DFT results

Crystal; Symmetry; System; Functional; Remark; Result
FeAsO4(100) surface; Pmn2_1; slab thickness = 8.7 Å; PBEsol+U; not the ground state; net magnetization 0.83 μ_B/atom
CaB2N4H16; C2/m; substitutional Cd on the B site (Cd(B)), on 1 of 6 sublattice sites; SCAN; -; "computed widest gap in the density of states around E_F 2.594 eV; computed E_LUMO − E_HOMO 1.623 eV"
tetragonal zircon BiVO4; I4_1/amd; -; r2SCAN; -; "Hill-averaged shear modulus G_H 37.67 GPa; Young's modulus E in the Hill approximation 102.7 GPa; second-order elastic constant C11 208.8 GPa; second-order elastic constant C12 46.97 GPa; second-order elastic constant C13 90.94 GPa; second-order elastic constant C33 286.8 GPa"
PtPbBi6I12; R-3; -; r2SCAN+rVV10; -; "computed widest gap in the density of states around E_F 1.414 eV; computed E_LUMO − E_HOMO 1.414 eV"